fifth transition state in the aqueous cleavage of the Ge-N bond of GeF3-NH2 (a cluster model of the oxidised surface of a nitride of Ge) by F⁻, 3 further explicit waters, etchant at 1 mol/L, associative path; at this point: Ge-N breaks by ωB97M-V/SMD//B3LYP-D4 → WBI of the Ge–N bond to the leaving group 0.07, IAO charge on the central Ge atom 1.88 e, IAO partial charge of the leaving nitrogen atom -0.85 e